| Formula | Case | Theory | Remark | Result |
|---|---|---|---|---|
| SiH4* → SiH3* + H* on Cl-precovered, Si-terminated CoSi2(111) (9.9 Cl/nm²) | 1.12 nm² cell | r2SCAN+rVV10//rev-vdW-DF2 | the same calculation in rev-vdW-DF2 missed its lab check on clean surfaces' barriers; the layer has a lower arrangement that the search missed; the surface itself rearranges; the layer rearranges into a higher form than its reference, and a lower one may exist; may include a further rebuilding of the surface | energy of the transition state relative to the gas-phase reactant 1.82 eV |
| SiI3OH* dissociation to SiI3* + OH* on Mo5Si3(110)-Si | - | optB88-vdW//rev-vdW-DF2 | the same calculation in rev-vdW-DF2 missed its lab check; the path may rise further; only an estimate, as no saddle converged | energy of the transition state relative to the gas-phase reactant -0.89 eV |
| the reaction Rh(hfac)(CO)2* → Rh(CF3C(O)CC(CF3)O)(CO)2* + H* on Rh(111) precovered with 15.9 Zn per nm² | 1.57 nm² cell, hfac: hexafluoroacetylacetonate | RPBE//rev-vdW-DF2 | the barrier may be too high, as the path starts above the reactants' lowest state | energy of the transition state relative to the gas-phase reactant 4.09 eV; energy of the transition state less that on the clean surface, both relative to the gas 3.21 eV |
| the reaction CH3CH(CH3)OH* → CH3CH(CH2)OH* + H* on Mo(110) precovered with 3.6 PF3 per nm² | 1.12 nm² cell | r2SCAN+rVV10//rev-vdW-DF2 | the same calculation in rev-vdW-DF2 missed its lab check on clean surfaces' barriers; any barrier to entering the layer is left out | energy of the transition state relative to the gas-phase reactant -0.92 eV |
| (CH3)3CNH2* → CH3C(CH2)(CH3)NH2* + H* on Ru(0001) already carrying 7.9 × 10¹⁴ CO/cm² | 1.02 nm² cell | r2SCAN+rVV10//rev-vdW-DF2 | the same calculation in rev-vdW-DF2 missed its lab check on clean surfaces' barriers; any barrier to entering the layer is left out | energy of the transition state relative to the gas-phase reactant -1.48 eV |
| reaction Cu(hfac)(cod)* → Cu(cod)* + hfac* on Al-terminated θ-CuAl2(001) precovered with 13.7 H per nm² | 1.83 nm² cell, cod: 1,5-cyclooctadiene, hfac: hexafluoroacetylacetonate | RPBE//rev-vdW-DF2 | the barrier may be too high, as the path starts above the reactants' lowest state; the saddle has no imaginary mode on a rigid slab; the surface itself rearranges; the layer rearranges into a higher form than its reference, and a lower one may exist; may include a further rebuilding of the surface; any barrier to entering the layer is left out | energy of the transition state relative to the gas-phase reactant 0.24 eV |
| MoO2Cl2* → MoOCl2* + O* on H-precovered, Si-terminated Mo3Si(110) (14.8 H/nm²) | 1.35 nm² cell | r2SCAN+rVV10//rev-vdW-DF2 | the same calculation in rev-vdW-DF2 missed its lab check on clean surfaces' barriers; the layer rearranges into a higher form than its reference, and a lower one may exist; a lower path, on which other bonds change too, may exist | energy of the transition state relative to the gas-phase reactant -1.96 eV; energy of the transition state less that on the clean surface, both relative to the gas 0.51 eV |
| reaction ScCp3* → ScCp2* + (Cp)* on Sc/Si-terminated ScSi(010) (axes c < a < b) | - | rev-vdW-DF2 | this method missed its lab check; only an estimate, as no saddle converged | energy of the transition state relative to the gas-phase reactant -1.92 eV |
| reaction Ir(EtCp)(chd)* → Ir(cyclo[CH2CHCHCHCHCH])(EtCp)* + H* on Ir(211) precovered with 7.7 CO per nm² | 1.82 nm² cell, chd: 1,3-cyclohexadiene | rev-vdW-DF2 | this method missed its lab check on clean surfaces' barriers | energy of the transition state relative to the gas-phase reactant -1.94 eV |
| Si3H8* → SiH3SiH2SiH2* + H* on F-precovered, Si-terminated NbSi2(10-12) (16.3 F/nm²) | 1.53 nm² cell | optB88-vdW//rev-vdW-DF2 | the same calculation in rev-vdW-DF2 missed its lab check on clean surfaces' barriers; the layer has a lower arrangement that the search missed; the barrier may be far too high, as the path may not begin at the reactant's lowest pose; the surface itself rearranges; counts from the reactant's rearranged layer; the top may be too high, as its layer is in a higher form than the reactant's; may include a further rebuilding of the surface | energy of the transition state relative to the gas-phase reactant 1.48 eV |
| the reaction SiH3Cl* → SiH2Cl* + H* on Si-terminated tetragonal MoSi2(112) precovered with 9.7 CO per nm² | 1.24 nm² cell | r2SCAN+rVV10//rev-vdW-DF2 | the same calculation in rev-vdW-DF2 missed its lab check on clean surfaces' barriers; the layer has a lower arrangement that the search missed; the surface itself rearranges; counts from the reactant's rearranged layer; the top may be too high, as its layer is in a higher form than the reactant's; may include a further rebuilding of the surface; the top lies below the separated reactants or products | energy of the transition state relative to the gas-phase reactant 0.85 eV; energy of the transition state less that on the clean surface, both relative to the gas 0.84 eV |
| the reaction Ti(CH3)Cl3* → Ti(CH2)Cl3* + H* on Si-terminated C54-TiSi2(111) precovered with 17.6 H per nm² | 1.36 nm² cell | r2SCAN+rVV10//rev-vdW-DF2 | the same calculation in rev-vdW-DF2 missed its lab check on clean surfaces' barriers; the layer has a lower arrangement that the search missed; the surface itself rearranges; the layer rearranges into a higher form than its reference, and a lower one may exist; the search may have missed a lower arrangement of the layer; may include a further rebuilding of the surface | energy of the transition state relative to the gas-phase reactant 0.73 eV |